{"compound": "SiO2/Si0.75Ge0.25(110) strained to Si", "system": "Si dangling bond (backed by three Si, a centre of the Pb family) near the interface, 0.9 Å into the Si0.75Ge0.25 from interface 1, total charge 0, reaction: Si-H + H2O → Si-OH + H2", "method": "r2SCAN", "remark": "one path at one site in one model; not checked against measurements", "ΔE‡ (forward) [eV]": 1.52, "E_a,rev [eV]": 1.89, "total-energy change from initial to final state [eV]": -0.37}